When Zr-doped anatase TiO2 (1 Zr replacing Ti per 8 f.u.) (film orientation: (101), biaxial strain: +2%, SG: P1) is calculated with r2SCAN+rVV10 (remark: not checked against measurements), the avg. bond distance for Ti is 1.956 angstrom, the minimum Ti bond distance d_min is 1.879 angstrom, the Ti effective coordination number is 5.8, the largest deviation of Ti from its ideal lattice site is 0.11 angstrom, the avg. bond distance for Zr is 2.073 angstrom and the minimum Zr bond distance d_min is 2.033 angstrom.